Computed values

Task: estimate the r²SCAN result for rhombohedral GeTe (R3m, no. 160) (polar rhombohedral structure, in biaxial tension in (10-10), equal strains in the plane, free along its normal) (remark: past the first instability in r2SCAN).
Answer: strain energy at 6% biaxial strain 30.7 meV per atom, strain energy at 8% biaxial strain 50.5 meV per atom, strain energy at 10% biaxial strain 73.3 meV per atom, strain energy at 12% biaxial strain 98.1 meV per atom, strain energy at 14% biaxial strain 124.4 meV per atom and strain energy at 16% biaxial strain 151.5 meV per atom

Q: What does r²SCAN give for orthorhombic NiSi (Pnma, no. 62) (MnP structure type (b < a < c), uniform triaxial tension)?
A: The deformation energy at mean linear strain ε_m = 0.8% is 3.6 meV per atom, the deformation energy at mean linear strain ε_m = 2% is 22.0 meV per atom, the deformation energy at mean linear strain ε_m = 4% is 82.8 meV per atom and the deformation energy at mean linear strain ε_m = 6% is 173.7 meV per atom.

Q: What does r²SCAN give for trigonal Si₃N₄ (P31c, no. 159) (α-Si₃N₄-type structure, sheared in the [-12-10] direction on (0001) planes, other five stress components relaxed) (remark: the indices depend on the axes' setting, which may be turned 180° about c from the usual one)?
A: The energy increase ΔE relative to the unsheared crystal at 1.4% shear strain is 0.9 meV per atom, the energy increase ΔE relative to the unsheared crystal at 3.5% shear strain is 5.4 meV per atom, the energy increase ΔE relative to the unsheared crystal at 7% shear strain is 21.6 meV per atom, the energy increase ΔE relative to the unsheared crystal at 10.5% shear strain is 48.5 meV per atom, the energy increase ΔE relative to the unsheared crystal at 14% shear strain is 85.8 meV per atom and the energy increase ΔE relative to the unsheared crystal at 17.5% shear strain is 133.3 meV per atom.

Task: estimate the r²SCAN result for cubic Ru (Fm-3m, no. 225) ((100) biaxial tension, equal in-plane strains, zero out-of-plane normal stress) (remark: run without spin, though a magnetic state lies lower at the highest stress; past the first instability in r2SCAN).
Answer: strain energy at 13% biaxial strain 518.8 meV per atom and strain energy at 14% biaxial strain 522.4 meV per atom

Task: estimate the r²SCAN result for tetragonal TiAl (P4/mmm, no. 123) (L1_0, shear on (001) along [100] with the remaining stress components relaxed to zero) (remark: run without spin, though a magnetic state lies lower at the highest stress; past the first instability in r2SCAN).
Answer: energy increase ΔE relative to the unsheared crystal at 21% shear strain 221.6 meV per atom, energy increase ΔE relative to the unsheared crystal at 22% shear strain 236.8 meV per atom, energy increase ΔE relative to the unsheared crystal at 22.8% shear strain 248.0 meV per atom and energy increase ΔE relative to the unsheared crystal at 23.6% shear strain 260.3 meV per atom

Q: What does r²SCAN give for hexagonal ZnO (P6₃mc, no. 186) (B4 structure, biaxial tension with ε_xx = ε_yy and σ_zz = 0, z ⊥ (0001))?
A: The strain energy at 6.5% biaxial strain is 59.7 meV per atom, the strain energy at 7% biaxial strain is 61.7 meV per atom and the strain energy at 8% biaxial strain is 66.4 meV per atom.

Q: What does r²SCAN give for NaCl (Fm-3m) (in tension along [111], other stresses relaxed)?
A: The elastic strain energy per atom under a tensile strain of 1% is 0.3 meV per atom, the elastic strain energy per atom under a tensile strain of 2.5% is 1.7 meV per atom, the elastic strain energy per atom under a tensile strain of 5% is 6.5 meV per atom, the elastic strain energy per atom under a tensile strain of 7.5% is 14.3 meV per atom, the elastic strain energy per atom under a tensile strain of 10% is 25.3 meV per atom and the elastic strain energy per atom under a tensile strain of 12.5% is 39.3 meV per atom.

Q: What does r²SCAN give for tetragonal W₅Si₃ (I4/mcm, no. 140) (W₅Si₃ structure, under uniaxial tensile stress along [001])?
A: The elastic strain energy per atom under a tensile strain of 1% is 1.6 meV per atom, the elastic strain energy per atom under a tensile strain of 2.5% is 9.3 meV per atom and the elastic strain energy per atom under a tensile strain of 5% is 33.0 meV per atom.